Computed values

a-SiO<sub>2</sub> with free OH groups (restructured, HCl uptake of 1.4 molecules nm⁻²), surface area of 1.45 nm² per cell by r2SCAN+rVV10 (remark: a rebuilt layer, which a real surface needn't reach; one patch of a glass that a learned potential made) → ⟨q<sub>Bader</sub>⟩, added H, CN_O = 1 0.62 e, ⟨d(H–O)⟩ for added H bonded to 1 O 0.964 Å
one Nb-for-Si substitution 3.1 Å deep in PtSi(011) with Si termination, off-site relaxation of Nb, indices for a cell with b < a < c by r2SCAN+rVV10 on rescaled rev-vdW-DF2 geometries (remark: the same calculation in rev-vdW-DF2 missed its lab check on pure metals) → E<sub>sub</sub> (Nb replacing Si, solid Nb and Si as references) 1.46 eV, segregation energy ΔE<sub>seg</sub> referenced to a like site 5.1 Å beneath the surface (negative values favour this site) -0.47 eV
monoclinic ZrO2 [P21/c], Fe on Zr's site, charge -2, spin 2, about C1 symmetry, nucleus: Fe with 6 O at 2.09 to 2.34 Å, part of the defect and with the most spin by HSE06 (remark: transition-metal guests' couplings missed their lab check; the orbital term is left out, and may be large) → A<sub>iso</sub>(⁵⁷Fe) -22.2 MHz, anisotropic ⁵⁷Fe hyperfine coupling constant b (A∥ = a + 2b) 5.80 MHz
single Ti adatom on a bare wurtzite ZnO (10-10) slab by rev-vdW-DF2 (remark: the same calculation in r2SCAN+rVV10 missed its lab check on barriers; a lower site may have been missed; the adatom is metastable, as it's lower once it enters or rearranges the surface; it may sink or react before it hops) → E<sub>a</sub> for hopping along the fast-diffusion direction 1.251 eV
single silver adatom at an A-type step, with its square microfacet, on Pd(111) by transition-state theory on r2SCAN+rVV10 with PBEsol's prefactor (remark: this method missed its lab check on barriers; the slab's magnetism may be an artefact; the prefactor is assumed, and may be tenfold off) → rate constant k(25 °C) per path for descent of the step by the exchange mechanism 36 s⁻¹, rate constant k(100 °C) per path for descent of the step by the exchange mechanism 4900 s⁻¹, rate constant k(250 °C) per path for descent of the step by the exchange mechanism 1.3e+06 s⁻¹, rate constant k(400 °C) per path for descent of the step by the exchange mechanism 2.9e+07 s⁻¹
gold [Fm-3m, No. 225], vacancy-assisted La migration, substitutional on the Au site, paired with V_Au by RPBE on r2SCAN geometries (remark: not checked against measurements) → E<sub>m</sub> (3D) 0.31 eV, energy of the highest solute–vacancy exchange transition state above the lowest-energy solute–vacancy pair 0.17 eV, vacancy–solute binding energy, positive for attraction 0.29 eV
gas-phase ligand-exchange TS for WBr5 + GeH4 → WHBr4 + GeH3Br, on the doublet potential energy surface by ωB97X-D3(BJ) → modulus of the imaginary frequency ω‡ 172 cm^-1, W–Ge bond length (additional bond between the reactants) 3.24 Å, MBO(W–Ge) for the additional bond between reactants 1 and 2 0.16, overall charge on the first reactant's atoms by Hirshfeld (stockholder) partitioning -0.12 e, α minus β electron population on the first reactant's atoms 1.00
fluorinated bixbyite In2O3(111), with 3.4 bridging F per nm², surface O atom (bonded to H and 3 In; 0.9 Å below the adsorbate-free surface's top heavy atom) beside reacted hexafluoroacetylacetone (enol) (split into C5HF6O2 (on In) and H (on O)), coverage 0.56 per nm² by PBEsol ΔSCF on r2SCAN+rVV10 geometries (remark: its lab check passed, but had no case like this; other products may be lower) → E<sub>B</sub>(O 1s) (adsorbate-free surface E<sub>vac</sub> = 0, calibrated to one experimental line) 537.82 eV, O 1s chemical shift referenced to the substrate's own O 1s line 2.24 eV
cubic zinc-blende Al<sub>0.67</sub>Sc<sub>0.33</sub>N with 2.08% of the cations substituted by Ca and 2.08% by Ti, 0 GPa, Al<sub>30</sub>Sc<sub>16</sub>TiCaN<sub>48</sub> quasirandom supercell, single configuration by LDA (remark: not checked against measurements) → unit-cell parameter a 4.516 Å
molybdenum mononitride [Pnma, No. 62], interstitial Ge (Ge<sub>i</sub>) by RPBE on r2SCAN geometries (remark: not checked against measurements; the perfect host can distort, which makes this less sure; it pushes an atom of N off its site) → heat of solution of Ge from bulk germanium 6.66 eV
SiO2 on the polar faces of 4H-SiC (model 4), added F atom (bonded to 1 Si at 1.78 Å; 0.6 Å into the amorphous SiO2 from the interface at the Si face (0001) of 4H-SiC) at a regular C-C bond with added 2 F (charge -2; 0.2 Å into the amorphous SiO2 from the interface at the Si face (0001) of 4H-SiC) in a stack by PBEsol ΔSCF on HSE06 geometries (remark: atoms' shifts narrowly missed their lab check; one small model of the interface; the passivant doesn't stay bonded at the defect) → F 1s BE (vs. 4H-SiC VBM, calibrated to one measured line) 682.66 eV
gas-phase dissociative ionization e⁻ + CoCp(thf) → Co(thf)⁺ + Cp + 2 e⁻, thf: tetrahydrofuran by r2SCAN-D4//ωB97X-D3(BJ) (remark: not checked against measurements) → thermochemical threshold E<sub>th</sub>(0 K) 9.40 eV
ferroelectric orthorhombic hafnium(IV) oxide, interstitial H complexed with a La dopant on a Hf site (H<sub>i</sub>–La<sub>Hf</sub>), charge -1, spin 1/2, about C1 symmetry, nucleus: O with 1 H at 1.61 Å, 2 Hf at 2.03 to 2.09 Å and 1 La at 2.26 Å, 1.61 Å from the atom with the most spin by r2SCAN on HSE06 geometries (remark: this charge is never the stable one; the electron may be partly the host's own; in a test radical the isotropic part was over 25% off the all-electron value) → isotropic hyperfine interaction with the oxygen-17 nucleus -107 MHz, anisotropic ¹⁷O hyperfine coupling constant b (A∥ = a + 2b) -41.5 MHz
MgO [Fm-3m], B on Mg's site next to B on Mg's site, charge +2, Ci symmetry, local vibrational mode: the 3rd highest of 8, shared by the defect's B and B by r2SCAN (remark: its lab check passed, but had no case like this) → Δω<sub>harm</sub> (¹¹B → ¹⁰B, both defect B atoms) 40.4 cm^-1
pristine (10-10) face of AlN, ordered monolayer of the carboxylic acid C12H24O2 (R-COOH → RCOO* + H*, R = undecyl, H* on a surface anion) by optB88-vdW on rev-vdW-DF2 geometries (remark: this kind of calculation missed its lab check) → optimal packing density among 2.59, 3.24 and 4.32 (lowest energy per molecule) 3.24 molecules/nm²
[Ge(OH)<sub>5</sub>]⁻ + C<sub>6</sub>H<sub>6</sub>O = [Ge(C<sub>6</sub>H<sub>5</sub>O)(OH)<sub>4</sub>]⁻ + H<sub>2</sub>O (aqueous), ligand, in any protonation state: phenolate by PBE0-D3(BJ)/SMD//B3LYP-D4 with no outer waters (remark: not checked against measurements, and ωB97M-V/SMD's mean absolute error on binding constants is 9.3 log units) → base-10 logarithm of the equilibrium constant at 25 °C 0.0